DFT results

Gd3AlVS7 (space group P6_3) (at 300 kelvin) was studied in r²SCAN, where its lattice thermal conductivity equals 2.0 W/(m K), its isotopically pure lattice thermal conductivity equals 2.0 W/(m K), its lattice thermal conductivity in 100 nm grains equals 1.4 W/(m K), its lattice thermal diffusivity equals 1.1 mm²/s, its isochoric heat capacity equals 1.78 MJ/(m³ K) and its heat capacity weighted anharmonic linewidth percent of frequency equals 1.6.
Sr2GeO4 (strontium orthogermanate) (space group I4/mmm) (at 600 kelvin) was studied in r²SCAN, where its lattice thermal conductivity (a) equals 5.0 W/(m K), its lattice thermal conductivity (b) equals 5.0 W/(m K) and its lattice thermal conductivity (c) equals 4.1 W/(m K).
Within HSE06 + SOC, mobile holes (h⁺) in Mg5ZnO6 (space group C2/m) is found to have a Seebeck coefficient at 300 K (doping 1e+18 per cm³) of 574 μV/K, a Seebeck coefficient at 300 K (doping 1e+19 per cm³) of 377 μV/K, a Seebeck coefficient at 300 K (doping 1e+20 per cm³) of 190 μV/K and a Seebeck coefficient at 300 K (doping 1e+21 per cm³) of 76 μV/K.
defect chalcopyrite magnesium gallium selenide was studied in r2SCAN+rVV10 and r2SCAN (remark: signs depend on the cell's orientation), where its piezoelectric strain coefficient (d14) equals 3.8 pC/N, its piezoelectric strain coefficient (d15) equals -0.2 pC/N, its piezoelectric strain coefficient (d31) equals -1.0 pC/N and its piezoelectric strain coefficient (d36) equals 7.3 pC/N.
Within r2SCAN+U and HSE06, Rb2CoF6 (space group Fm-3m) is found to have a strongest infrared line of 634 cm-1, a strongest infrared line's intensity of 939 km/mol, a total infrared intensity of 1192 km/mol and a highest polar longitudinal frequency of 672 cm-1.
Within r²SCAN, Y2CrO6 (space group C2/c) is found to have a formation energy of -3.01 eV/atom.
Within r2SCAN + SOC, mobile holes (h⁺) in HgCd3Te4 (space group P-43m) (remark: The undoped crystal's own electrons and holes change the coefficient by 10 μV/K or more up to 10¹⁸ per cm³ at 600 K and up to 10¹⁹ at 900 K, and the second set's often at heavier doping and lower temperature too. Those values, of which some even have their sign reversed, hang on the gap, and on giving electrons and holes the same relaxation time. r2SCAN usually makes a gap too narrow. HSE06 gives these bands a gap of 0.82 eV) is found to have a highest power factor over relaxation time (with a coefficient of at least 100 microvolt per K, 900 K) of 31 ×10¹⁰ W/(m K² s).
Within r2SCAN+U and PBEsol+U, Ag2MnTi2S6 (space group P-31m) is found to have a highest polar longitudinal frequency of 352 cm-1.
V2MoO8 (space group Cm) was studied in r²SCAN, where its refractive indices for light polarised (at θ = 4° from z and φ = 0° from x) equals 1.983, its refractive indices for light polarised (along b) equals 2.543 and its refractive indices for light polarised (at θ = 86° from z and φ = 180° from x) equals 2.608.
Within r2SCAN+U + SOC, mobile holes (h⁺) in SrNiTeO6 (space group P312) (remark: The holes are so heavy that they may hop rather than move in bands, which the calculation assumes) is found to have a Seebeck coefficient at 600 K (doping 1e+18 per cm³) of 827 μV/K, a Seebeck coefficient at 600 K (doping 1e+19 per cm³) of 629 μV/K, a Seebeck coefficient at 600 K (doping 1e+20 per cm³) of 431 μV/K and a Seebeck coefficient at 600 K (doping 1e+21 per cm³) of 237 μV/K.
CoMnSc2O6 (space group P2_1/c) (at 600 kelvin) was studied in r2SCAN+U, where its frequency below which heat is carried in 100 nm grains (50%) equals 95 cm-1 and its frequency below which heat is carried in 100 nm grains (90%) equals 407 cm-1.
Within r²SCAN, Lu15YO24 (space group C2) is found to have a strongest infrared line of 285 cm-1, a strongest infrared line's intensity of 4284 km/mol, a total infrared intensity of 29619 km/mol and a highest polar longitudinal frequency of 617 cm-1.